Computed values

Compound; Space group; Case; Method; Result
Ba7Sb3N2; I4/mmm; -; GGA-PBEsol; electronic DOS in a window of about ±0.4 eV centered on the Fermi energy 0.555 states/eV per atom
TiAlB4; P6/mmm; +3% biaxial strain in the (11-20) plane, other dimensions held; rMS-RPBEl; electronic DOS in a window of about ±0.4 eV centered on the Fermi energy 0.213 states/eV per atom
Hf2Nb2WC5 (hafnium niobium tungsten carbide); R3m; at 1.5 GPa; r²SCAN; electronic DOS in a window of about ±0.4 eV centered on the Fermi energy 0.275 states/eV per atom
NbPt3S8; P-3m1; +2.4% biaxial strain in the (0001) plane; r2SCAN+rVV10; electronic DOS in a window of about ±0.4 eV centered on the Fermi energy 0.217 states/eV per atom
Au2GaTe3; Cc; -; PBEsol+D3(BJ); electronic DOS in a window of about ±0.4 eV centered on the Fermi energy 0.374 states/eV per atom
Sc2PdRh; P4/mmm; on the lattice of Sc2NiPd; r²SCAN; electronic DOS in a window of about ±0.4 eV centered on the Fermi energy 0.491 states/eV per atom
Mo-Ag-Au compound Mo16AgAu; C2/m; -0.8% uniaxial strain along [100]; HSE12; electronic DOS in a window of about ±0.4 eV centered on the Fermi energy 0.594 states/eV per atom
CrFe6Ge6; P6/mmm; -; r²SCAN; "electronic DOS in a window of about ±0.4 eV centered on the Fermi energy 0.424 states/eV per atom; degree of spin polarisation around E_F -22.51 %; maximum site-projected spin moment 3.612 μ_B"